Calculated properties

Calculations on the (001) surface of Cu2In2SeS3 in C2 with r²SCAN yield a surface energy of 0.5 J/m².
With r²SCAN, we obtain for the (001) surface of LiSr2Ga7 in P-4m2 a surface energy of 0.7 J/m².
Calculations on the (01-1) face of strontium gallium oxide Sr3Ga2O6 in P1 with r2SCAN+rVV10 yield a surface energy of 1.2 J/m².
With r2SCAN+rVV10, we obtain for the (310) face of strontium aluminum oxide Sr2Al2O5 in Ima2 (remark: may be polar) a surface energy of 2.1 J/m².
With r²SCAN, we obtain for the La5N4F(011) surface in Immm a surface energy of 0.7 J/m².
With r²SCAN, we obtain for the (10-3) face of scandium tantalum nitride ScTa3N6 in P21/m a surface energy of 1.2 J/m².
Calculations on the (10-10) surface of Sc3Ir2In3 in P-62m with r²SCAN yield a surface energy of 1.3 J/m².
With r2SCAN+rVV10, we obtain for the (110) surface of Cd4Te3Se in I-42m a surface energy of 0.4 J/m².
Calculations on the MnSi15N32(13-41) surface in R-3 with r²SCAN (remark: may be polar) yield a surface energy of 3.3 J/m².
With r2SCAN+rVV10, we obtain for the (001) face of yttrium gallium oxide Y3GaO in Pnma a surface energy of 1.2 J/m².
Calculations on the (11-23) face of NiRh3Cd2 intermetallic in R-3m (nonmagnetic calculation) with r²SCAN yield a surface energy of 1.6 J/m².
With r²SCAN, we obtain for the (10-17) face of scandium cadmium oxide Sc2CdO in R-3m a surface energy of 1.3 J/m².
With r²SCAN, we obtain for the (110) surface of BaBiO3 in Pm-3m a surface energy of 0.5 J/m².
Calculations on the Rb2InGe4As7(100) surface in Cm with r²SCAN yield a surface energy of 0.2 J/m².
With r²SCAN, we obtain for the (101) surface of V9Fe3Ga4 in Pm a surface energy of 2.3 J/m².
Calculations on the (110) face of BaAgIn4 intermetallic in Cmcm with r²SCAN yield a surface energy of 0.6 J/m².